Crystal  Space group  Method  Net moment [μB/atom]
C15 NbCo2  Fd-3m  HSE06+D3  1.53
alpha-yttrium  -  r2SCAN+D4  0.69